Computed values

Crystal  System  Functional  Remark  Result
hydroxylated m-HfO2(-111) (2.3 terminal OH/nm², 2.3 bridging OH/nm²)  reaction HfCp(NMe2)3 → Hf(C5H5)(NMe2)2* + NMe2* (HfCp(NMe2)3 = (cyclopentadienyl)tris(dimethylamido)hafnium), simulation cell cross-section 1.31 nm²  rev-vdW-DF2//r2SCAN+rVV10  not checked against measurements  ΔE_rxn (separated reactants → adsorbed products, surface annealed) -1.84 eV
bare TiN(100) slab  reaction [C2H5S]* + Ru(EtCp)2 → EtCp* + [C2H5S]Ru(EtCp) (Ru(EtCp)2 = bis(ethylcyclopentadienyl)ruthenium) at a full inhibitor layer of ethanethiol (bound by EtSH → C2H5S* + ½ H2; 5.0 per nm²), less one molecule per cell,, surface cell area 1.78 nm², p = 10 Pa  transition-state theory on rev-vdW-DF2//r2SCAN+rVV10  not checked against measurements; from a constrained structure, not a true saddle; with estimated vibrations  lg(r_net / s⁻¹) per site, competing pathways excluded, T = 150 °C -27.5; lg(r_net / s⁻¹) per site, competing pathways excluded, T = 250 °C -21.6; lg(r_net / s⁻¹) per site, competing pathways excluded, T = 350 °C -17.6
amorphous SiO2 with 4.1×10¹⁴ OH/cm²  bis(ethylcyclopentadienyl)ruthenium adsorbed on a full inhibitor layer of phenol (bound by phenol + OH* → C6H5O* + H2O; 4.1 per nm²), surface cell area 1.45 nm², p = 10 Pa  transition-state theory on HSE06-D3(BJ)//r2SCAN+rVV10  not checked against measurements; one patch of a glass that a learned potential made; the slab has a lower form; with estimated vibrations  log10 θ_mol,eq (fractional, non-reactive) at 250 °C -6.1
bare W(110)  reaction MoCl5 → MoCl4* + Cl* at a full inhibitor layer of pinacolborane (bound by HBpin → BC6H12O2* + ½ H2; 2.7 per nm²), 1.48 nm² cell, gas at 10 Pa  transition-state theory on r2SCAN+rVV10  not checked against measurements; each molecule is taken to wait as the bound ion; from a constrained structure, not a true saddle; the inhibitors move aside, over an unknown barrier; the rate leaves out the wait in a deeper state, so may be far too fast; the top may be a constrained point on the way into the layer; with estimated vibrations  common logarithm of the rate coefficient for the reverse process (per second) at 400 °C -7.4; lg of the reactive collision probability at the surface at 400 °C 0.0